Relaxed structures from a DFT study of these cases:
- cleavage on the (101) plane of RuO2 (P42/mnm); rutile-type structure
- the (101) surface of RuO2 (P42/mnm); rutile-type structure, cut between atomic planes 0.99 Å apart, with O outermost on both sides

They can include metastable forms, forms that only their symmetry keeps from distorting, and reference structures, such as a clean host or a free molecule. Many lattices were held, and may come from another functional. Learned potentials proposed many of the starting structures, and made any amorphous part.

A slab (24 O and 12 Ru atoms), relaxed in r2SCAN with the first 8 atoms held:
36
Lattice="4.4793 0 0 0 5.4519 0 0 0 26.8" pbc="T T F"
Ru 4.479 0.137 12.136
Ru 2.239 2.863 12.136
O 3.111 1.261 12.916
O 3.606 3.987 12.916
O 1.367 2.694 13.91
O 0.871 5.42 13.91
Ru 2.239 1.092 14.69
Ru 4.479 3.817 14.69
O 1.293 2.508 6.332
O 0.945 5.234 6.332
Ru 2.116 1.01 7.068
Ru 0.122 3.736 7.068
O 3.575 2.095 7.808
O 3.142 4.821 7.808
O 1.364 0.782 8.82
O 0.874 3.508 8.82
Ru 4.461 1.913 9.574
Ru 2.256 4.639 9.574
O 3.611 0.304 10.367
O 3.106 3.03 10.367
O 0.867 1.744 11.356
O 1.371 4.47 11.356
O 3.611 2.21 15.471
O 3.107 4.936 15.471
O 1.371 0.925 16.459
O 0.867 3.651 16.459
Ru 0.016 2.042 17.252
Ru 2.222 4.767 17.252
O 3.604 0.447 18.006
O 3.114 3.173 18.006
O 0.902 1.86 19.018
O 1.336 4.585 19.018
Ru 4.355 0.218 19.758
Ru 2.362 2.944 19.758
O 3.185 1.447 20.494
O 3.533 4.173 20.494
